- pristine AlN(10-10), P atom (bonded to 3 H, and to Al of the surface) of intact adsorbed PH3, coverage 1.08 × 10¹⁴ cm⁻²: HSE06 ΔSCF on r2SCAN+rVV10 geometries (remark: its lab check passed, but had no case like this) core-level P 2p3/2 binding energy (from the vacuum level of the adsorbate-free surface, calibrated to one measured line) 136.78 eV
- chlorinated monoclinic HfO2(-111), with 2.3 terminal Cl and 6.9 bridging Cl per nm², MoOCl4 adsorbed, 1.31 nm² cell: transition-state theory on HSE06-D3(BJ)//r2SCAN+rVV10 (remark: not checked against measurements; includes the strain of a crowded layer) Arrhenius activation energy of molecular desorption (250 °C) 0.73 eV, log10 of the rate constant of molecular desorption in s⁻¹ (150 °C) 8.1, log10 of the rate constant of molecular desorption in s⁻¹ (250 °C) 9.8, log10 of the rate constant of molecular desorption in s⁻¹ (350 °C) 10.9, log10 of the rate constant of molecular desorption in s⁻¹ (450 °C) 11.7
- tetragonal (P42/nmc) HfO2 with Mg on 3.12% of the cation sites and compensating vacancies on 1.56% of the O sites, clamped to the polar phase's (111) plane at -2% biaxial strain, in its own lowest orientation, one quasi-random Hf31MgO63 cell: r2SCAN+rVV10 (remark: the tetragonal cell is distorted, and is tetragonal only on average) density 10.388 g/cm³, effective polar phonon frequency 208 cm-1
- cubic NiAl (space group Pm-3m), unsupported (111) film with a thickness of 1.73 nm, made, 21-atomic-layer slab with two Al-terminated surfaces: DFT (r2SCAN) (remark: not checked against measurements) excess energy over the bulk crystal (0 K, surplus atoms referred to Al metal) 0.138 eV/atom, excess energy per nominal surface area (0 K, surplus atoms referred to Al metal) 1.64 J/m²
- amorphous In-Ga-Zn oxide (In:Ga:Zn = 1:1:2), O atom (bonded to 2 Ga and 1 Zn; 1.90 Å from the defect) at interstitial H (charge +1; as a hydroxyl; nearest metals Ga at 2.5 Å, Zn at 2.6 Å, Zn at 2.6 Å, Ga at 2.7 Å and In at 2.7 Å): DFT (r2SCAN) (remark: such values missed their lab check; a learned potential made the glass) quadrupole coupling C_Q of ¹⁷O 4.61 MHz, field-gradient asymmetry η 0.48
- BP (space group F-43m), extrinsic stacking fault on (111), repeated every 50 Å: HSE06 on r2SCAN geometries calculated band gap without the fault 1.959 eV
- ZnF2(110) with one added ZnF2 unit, reaction Zn* + 2 F* + 2 Al(CH3)3(g) → Zn(CH3)2(g) + 2 AlF(CH3)2(g) at the added Zn atom (originally bonded to 5 F), surface area of 1.65 nm² per cell: RPBE//r2SCAN+rVV10 (remark: r2SCAN+rVV10 missed its lab check on which materials etch) overall reaction energy per atom removed -1.70 eV
- the aqueous cleavage of the Ge-Ge bond of GeH2(OH)-GeH3 (a cluster model of germanium) by HF2⁻, 3 further explicit waters, etchant at 1 mol/L, direct path with no adduct: ωB97M-V/SMD//B3LYP-D4 (remark: this method missed its lab check; the change with temperature is unreliable; the vibrations don't confirm a saddle; ωB97M-V's barriers for Ge and SiGe are far above those from measured etch rates) Gibbs energy barrier at 80 °C (largest rise from the reactants or any minimum reached first) 132.8 kJ/mol, log10 of the Eyring rate per bond in s⁻¹ (80 °C, 1 mol/L of etchant) -6.8
- additional aluminum atom in the amorphous HfSiO4 matrix, charge state +3, averaged over cells: RPA on r2SCAN's orbitals (remark: not checked against measurements; a learned potential made the glass; from 1 of 3 cells) change from r2SCAN in the barrier to migrate 10 Å from its lowest site 0.21 eV
- hafnon (HfSiO4), aluminum substitutional on silicon: r2SCAN with HSE06 band edges + a polaron self-interaction correction (remark: such peaks were too low in GaN; this method missed its lab check on levels) emission peak if radiative (electron capture at charge 0) 4.84 eV
- one K atom on a free-standing trigonal-prismatic (1H) WSe2 monolayer with two adjacent Se top-bottom pairs missing: RPBE on r2SCAN+rVV10 geometries (remark: the same calculation in r2SCAN+rVV10 missed its lab check) binding energy (at its deepest site, against the free atom, positive if bound) 1.96 eV, energy relative to the free atom (at the transition state for passing through) 0.86 eV, energy relative to an adatom on the pristine sheet (at its deepest site) -1.50 eV, energy relative to an adatom on the pristine sheet (at the transition state for passing through) 1.33 eV
- Si2ON2 (space group Cmc21), Hf on Si's site, in the growth that favours it most, with chemical potentials relative to the elements of -2.08 eV for Hf and 0 eV for Si: r2SCAN with HSE06 band edges (remark: not converged with the cell's size; an unsure finite-size correction; not checked against measurements) formation energy with Fermi level at valence band top (charge -3) 20.12 eV, formation energy with Fermi level at valence band top (charge -4) 27.24 eV
- gas-phase dissociative electron attachment e⁻ + SiHMe2 → SiHMe + CH3⁻: ωB97M-V//ωB97X-D3(BJ) (remark: not checked against measurements) thermochemical threshold energy at 0 K 2.58 eV
- cubic CoSi2 (space group Fm-3m), Ge randomly substituted for Si, concentration 4% on the silicon sublattice, 2.9 per 100 sites overall, frozen ions, orientationally averaged: PBEsol + Kubo-Greenwood (remark: not checked against measurements; the extrapolation to zero broadening is over 20% unsure; unreliable and perhaps mostly an artifact, as the method gives even the perfect crystal a sizable resistivity) residual resistivity 1.1 μΩ cm, residual resistivity per defect concentration 0.38 μΩ cm per % of sites
- Au3In2 (space group P-3m1), r2SCAN structure: PBEsol + Boltzmann transport with a constant relaxation time (remark: the same calculation in r2SCAN missed its lab check on Hall coefficients for a constant mean free path; the lattice has imaginary phonons at 295 K in one or more functionals) ordinary weak-field Hall coefficient at 295 K (negative if electron-like) (field along a) 0.769 ×10⁻¹⁰ m³/C, ordinary weak-field Hall coefficient at 295 K (negative if electron-like) (field along c) 0.835 ×10⁻¹⁰ m³/C, ordinary weak-field Hall coefficient at 295 K (negative if electron-like) (averaged over directions) 0.791 ×10⁻¹⁰ m³/C
- rhombohedral Bi2Te3, aluminum substitutional on bismuth: r2SCAN+rVV10 Bader charge of the Al atom (defect charge 0) 1.82 e
- the gas-phase reaction CoI(CO)4 → CoI(CO)3 + CO: CCSD(T)//PBE0-D3(BJ) (remark: a ground state's spin is unsure; a large T1 diagnostic) bond dissociation enthalpy at 298 K 77.7 kJ/mol
- amorphous ZrO2 on an amorphous Al2O3 substrate, O atom (bonded to 3 Al at 1.85 to 1.99 Å; 3.4 Å from the defect's centre; 1.6 Å into the amorphous Al2O3 from the interface) at interstitial H (charge +1; 2.2 Å into the amorphous Al2O3 from the interface) in a stack: r2SCAN ΔSCF on HSE06 geometries (remark: atoms' shifts narrowly missed their lab check; one small model of the interface; includes a wider rearrangement of the stack; includes this model's interface dipole) core-level O 1s binding-energy shift (relative to the mean line inside the amorphous ZrO2 without the defect) 1.27 eV
- Si(110) with all other surface sites terminated by H, reaction Si3H8(g) → Si3H7* + H* (dissociative adsorption) at two bonded surface atoms (bare Si and bare Si), in-plane supercell area of 1.25 nm²: r2SCAN+rVV10 (remark: its k-points omit Γ, so the gap may be too wide) calculated gap of the thin slab with its surface states (before the step) 0.99 eV, calculated gap of the thin slab with its surface states (at the transition state) 1.49 eV, calculated gap of the thin slab with its surface states (with the products adsorbed) 2.06 eV
- indium gallium oxide (amorphous, 2 In per 1 Ga), O atom (bonded to 3 In and 1 Ga; 3.43 Å from the defect) at interstitial H (charge -1; as a hydroxyl; nearest metals Ga at 2.4 Å, In at 2.5 Å, Ga at 2.6 Å, In at 2.6 Å and In at 2.7 Å): HSE06 on r2SCAN geometries (remark: such values missed their lab check; a learned potential made the glass; metals trap two of the electrons, and in HSE06 such forms are almost never as stable as charge +1; the sign means little, as η is near 1) quadrupole coupling C_Q of ¹⁷O 1.83 MHz
- decomposition step of surface-bound cyclic CCCHCHCH to cyclic CCCCHCH plus adsorbed H on Al/Ir-terminated IrAl(110): harmonic transition-state theory on optB88-vdW//rev-vdW-DF2 (remark: the same calculation in rev-vdW-DF2 missed its lab check on barriers) log10 of the forward rate constant in s⁻¹ (200 °C) -5.4, log10 of the forward rate constant in s⁻¹ (300 °C) -2.3, log10 of the forward rate constant in s⁻¹ (400 °C) -0.1, log10 of the backward rate constant in s⁻¹ (300 °C, per site at unit coverages) 8.5
- cubic Al (space group Fm-3m), pure shear stress on the (001) plane in the [100] direction: DFT (r2SCAN) (remark: not checked against measurements; approximate; only a few wavevectors were tested) true stress at the first instability (an elastic one) 5.88 GPa, engineering shear strain at the first instability 17.0 %
- pristine Ir(111), F atom (bonded to Ir of the surface) of the adsorbed product of the step MoF6 → MoF5* + F*, coverage 0.98 × 10¹⁴ cm⁻²: r2SCAN ΔSCF on r2SCAN+rVV10 geometries (remark: its lab check passed, but had no case like this; the product may have lower forms) core-level F 1s binding energy (from the Fermi level, calibrated to one measured line) 681.69 eV
- an O vacancy near the interface of SiO2 on Si0.5Ge0.5(001) strained to Si, 4.5 Å into the amorphous SiO2 from interface 2, at a site bonded to 2 Si: HISS (remark: one site in one model; shallow levels aren't counted) stable charge across the gap of Si0.5Ge0.5 0.00 e
- gas-phase dissociative electron attachment e⁻ + Ir(allyl)(CO)3 → Ir(allyl)(CO)2⁻ + CO: B2GP-PLYP-D3(BJ)//ωB97X-D3(BJ) (remark: not checked against measurements) thermochemical threshold energy at 0 K 0.31 eV
- alpha-Al2O3 (space group R-3c), rhodium interstitial defect, N↑ − N↓ equivalent to 0 μB at q = +3 and 1 μB at q = +2, higher-lying local minimum at q = +3: DD-r2SCAN (remark: such barriers missed their lab check, and real ones can be far lower) classical capture barrier from the configuration-coordinate curves (hole capture at charge +2) 1.05 eV, Marcus capture barrier (hole capture at charge +2) 0.80 eV
- aqueous cleavage of the Si-O bond of Si(OSi(OH)3)(OH)2-OSi(OH)3 (a cluster model of SiO2) by F⁻, 3 extra explicit H2O, [etchant] = 1 M, associative pathway: LC-ωPBE-D3(BJ)/SMD//B3LYP-D4 (remark: this method missed its lab check; the change with temperature is unreliable) log10 of the Eyring rate per bond in s⁻¹ (80 °C, 1 mol/L of etchant) 2.6
- the Σ93 (825)[11-2] symmetric tilt grain boundary in fcc Cu: r2SCAN + Landauer transport (remark: this method missed its lab check) specific resistance 0.126 fΩ m², mean electron reflection probability 12.7 %, Landauer conductance per area 1.004 ×10¹⁵ S/m²
- perovskite CaTiO3 with 2 Y substituting for Ti and 1 O vacancy per 8 formula units, 0 K clamped monodomain response, lowest-energy atomic arrangement found, zero-stress geometry in P1, axes apc ≤ bpc ≤ cpc: DFT (PBEsol) (remark: the same calculation in r2SCAN+rVV10 missed its lab check; the cell is polar, so this may be a frozen ferroelectric's response; r2SCAN+rVV10 overestimates undoped CaTiO3's permittivity) permittivity between fields of ±1 MV/cm (along a) 54.3, polarization induced by 1 MV/cm (along a, in the stiffer sense) 4.08 μC/cm², energy density stored at 1 MV/cm (along a, in the stiffer sense) 2.09 J/cm³, polarization induced by 1 MV/cm (along a, in the softer sense) 5.37 μC/cm², energy density stored at 1 MV/cm (along a, in the softer sense) 3.13 J/cm³
- CsCl-type YAl: r2SCAN + Boltzmann transport with electron-phonon scattering (remark: this method missed its lab check; the phonons aren't converged) phonon-limited resistivity at 295 K 22.2 μΩ cm, electron mean free path at 295 K, as ρλ over the phonon-limited resistivity 10.3 nm
- bixbyite In2O3, nitrogen interstitial defect, charge +1, spin 1, about C1 symmetry, nucleus: In with 6 O at 2.09 to 2.36 Å and 1 N at 2.33 Å, 2.33 Å from the atom with the most spin: r2SCAN on HSE06 geometries (remark: the isotropic part lacks core polarization) isotropic ¹¹⁵In hyperfine coupling a -31.1 MHz, axial ¹¹⁵In hyperfine coupling b (A∥ = a + 2b) 3.37 MHz
- gaseous MnS, name: manganese monosulfide: ωB97M-V//ωB97X-D3(BJ) ground-state spin multiplicity 6